MgAg₂GeSe₄ in I4̄ / vdW-DF3-opt1 / hole conductivity effective mass (directional harmonic mean): 0.194 mₑ
Zr₄N₄At₃Br in Fmm2 / vdW-DF2 / formation energy per atom: -1.6 eV atom⁻¹
Si5C in Imm2 / HSE12s / average volume per atom: 16 Å^3/atom
Pd₂CuAl₃ in P3̄m1 / LDA / average volume per atom: 13 Å^3/atom
RbK₅P₂ in P3m1, (0001) in-plane biaxial strain of +1.5% / HSE / lowest zone-center optical phonon frequency (negative if imaginary): 48.40 cm⁻¹
In₃Al₃Sb₂As₄ in P3m1, (112̄0) in-plane biaxial strain of -1% / HSE / lattice parameter along the a axis: 4.259 Å / unit-cell parameter c: 20.76 Å / mass density: 4.892 g/cm^3 / mean nearest-neighbour distance: 2.554 Å / minimum first-shell distance around Al: 2.439 Å / maximum first-shell Al–neighbour separation r_max: 2.648 Å
AlGaS₂Te in Cc / HSE / mixing energy relative to Ga₂S₂Te and Al₂S₂Te in the I41md structure: 0.235 meV per atom
In₅P₄Sb in I4̄, at the lattice parameters of In₅As₄Sb / PET-OMat-S (machine-learned potential) / lowest zone-center optical phonon frequency (negative if imaginary): 61.37 cm⁻¹
K₄H₄TeSSe₂ in Cm / HSE / calculated bandgap energy: 3.7 eV
SiGeCl₄ in Pmn2₁, ε_biax = +3% in the (100) plane, all other strains zero / LDA / lowest zone-center optical phonon frequency (negative if imaginary): 14.23 cm⁻¹
TaV₂Ru₃Co₃Pt₃ in P1̄ / optPBE-vdW / average volume per atom: 14 Å^3/atom
GaAlSb₂ in P3m1, under uniaxial strain of +1% in the [0001] direction / GGA-PBEsol / strain energy Es: 0.773 meV per atom / σ_uniaxial (tensile > 0): 1.019 GPa
SiS₂ (silicon disulfide) in Pna2₁, ε_biax = +1.5% in the (001) plane, all other strains zero / HISS / lowest zone-center optical phonon frequency (negative if imaginary): 92.56 cm⁻¹
Hg5STe4 in R3m / HSE / D(E) averaged from about 0.2 eV below to about 0.2 eV above EF: 0.039 states/eV per atom
RuSi (ruthenium monosilicide) in Pnma / GGA-PBEsol / formation energy per atom: -0.6 eV atom⁻¹ [experimental value: RuSi (phase not stated): formation enthalpy = -15.9 kcal/mol, or -0.345 eV/atom (298 K)]
Ca₂CuO₄ in I4/mmm, at the lattice parameters of Sr₂CuO₄ / r²SCAN / D(E) averaged from about 0.2 eV below to about 0.2 eV above EF: 0.421 states/eV per atom
MgYAg2Si2 in P-3m1 / PET-OMat-S (machine-learned potential) / B0: 79 GPa
Na₂ZnSiS₂Se₂ in Fmm2 / r²SCAN / mass density: 3.099 g/cm^3 / mean nearest-neighbour distance: 2.353 Å / lattice parameter along the a axis: 7.539 Å / b: 7.758 Å / unit-cell parameter c: 13.25 Å / average distance from the Zn site to its 4 nearest neighbors: 2.442 Å
Sc₂Sn in I4/mmm / HISS / lowest zone-center optical phonon frequency (negative if imaginary): 138.6 cm⁻¹
SrAl₂P₂ in P6₃/mmc / GGA-PBEsol / average volume per atom: 22 Å^3/atom
Li₂ScAlO₄ in I4̄2m / PET-OMAD-S (machine-learned potential) / average volume per atom: 11 Å^3/atom
Ti₂Te in P6₃/mmc, at the lattice parameters of Pt₂Te / r2SCAN+rVV10 / D(E) averaged from about 0.2 eV below to about 0.2 eV above EF: 0.780 states/eV per atom / spin polarization P close to the Fermi level: -48.91 % / largest local spin magnetic moment μ_spin: 0.866 Bohr magnetons
Pd2NiGe4 in R-3m / MACE-MPA-0 (machine-learned potential) / B0: 105 GPa
Mg4YSc3Ir2 in Amm2, -1.5% biaxial strain in the (010) plane / PET-OMAD-S (machine-learned potential) / lowest zone-center optical phonon frequency (negative if imaginary): 97.43 cm⁻¹